Computed values

rev-vdW-DF2 gives SiI3 adsorbed on the Co/Si-terminated CoSi(100) surface (remark: some starts fell apart, so it may be short-lived) a d(I_ads–Co_surf), shortest of 2.60 Å, a d(Si_ads–Co_surf), shortest of 2.18 Å and a longest I–Si bond in the adsorbed species of 2.84 Å.
rev-vdW-DF2 predicts that SiHI2 adsorbed on Co/Si-terminated CoSi2(110) (remark: some starts fell apart, so it may be short-lived) has a d(I_ads–Co_surf), shortest of 2.65 Å, a d(Si_ads–Co_surf), shortest of 2.21 Å, a shortest adsorbate-surface Si-Si bond length of 2.85 Å, a longest I–Si bond in the adsorbed species of 2.70 Å and a Si–H bond length in the adsorbate of 1.50 Å.